First-principles data

r²SCAN gives a (110)-oriented AcPb3 surface [Pm-3m] a surface energy of 0.6 J/m2. r²SCAN gives a (10-11)-oriented Hf3ZrN4 surface [P63/mmc] a surface energy of 2.2 J/m2. GGA-PBEsol gives a (110)-oriented Cu3Sn2Si3P6 surface [I-43m] a surface energy of 1.0 J/m2. r²SCAN gives a (101)-oriented V2Rh2Ge9 surface [Imm2] (remark: may be polar) a surface energy of 1.3 J/m2.